Computed values

B3LYP-D4/C-PCM gives the intermediate in the aqueous oxidation of the Si-Si bond of SiHF-Si on an edge of a ten-atom cage cut from silicon and capped with H, as on a (100) face (a cluster model of silicon) by H2O2 with NH3 (3 further explicit waters, etchant at 1 mol/L, its parts already together, multistep oxidation; at this point: adduct) a length of the Si–Si bond to the leaving group of 2.374 angstrom, a length of the new Si-O bond of 1.867 angstrom and a bond angle between the newly attached and departing groups of 83 °.
B3LYP-D4/C-PCM gives the third transition state in the aqueous cleavage of the Si-Si bond of SiF2-Si on an edge of a ten-atom cage cut from silicon and capped with H, as on a (100) face (a cluster model of silicon) by water (helped by NH3) (3 further explicit waters, etchant at 1 mol/L, associative path; at this point: Si-Si breaks) a length of the Si–Si bond to the leaving group of 3.498 angstrom and an imaginary frequency (absolute value) of 49 1/cm.
B3LYP-D4/C-PCM predicts that the intermediate in the aqueous oxidation of the Si-Si bond of SiF3-SiH2BH3⁻ (a cluster model of boron-doped silicon) by peracetic acid (3 further explicit waters, etchant at 1 mol/L, multistep oxidation; at this point: adduct) has a length of the Si–Si bond to the leaving group of 2.356 angstrom, a length of the new Si-O bond of 1.839 angstrom and a bond angle between the newly attached and departing groups of 86 °.
B3LYP-D4/C-PCM predicts that the first TS in OH⁻-mediated Si-Si bond cleavage of the silicon cluster Si(SiH3)F2-SiH3 in water (4 further explicit waters, etchant at 1 mol/L, associative path; at this point: Si-O forms and 2 H transfers) has a length of the Si–Si bond to the leaving group of 2.348 angstrom, an imaginary frequency (absolute value) of 834 1/cm, an internuclear distance of the nascent Si–O bond of 2.509 angstrom and a ∠(forming bond, bond to LG) of 77 °.
B3LYP-D4/C-PCM predicts that the second transition state in the aqueous oxidation of the Si-Si bond of Si(OH)-Si at a corner of a ten-atom cage cut from silicon and capped with H, as on a (111) face (a cluster model of silicon) by H2O2 with HF (3 further explicit waters, etchant at 1 mol/L, its parts already together, multistep oxidation; at this point: Si-O forms, Si-Si breaks, O-O breaks and 3 H transfers) has a length of the Si–Si bond to the leaving group of 2.523 angstrom and an imaginary frequency (absolute value) of 415 1/cm.